Cs2Li2HfTe4 in C222 / r2SCAN / electronic contribution to the dielectric constant from r2SCAN 4.43
Li2Se3Sn in No. 44 / r2SCAN / electronic contribution to the dielectric constant from r2SCAN 5.30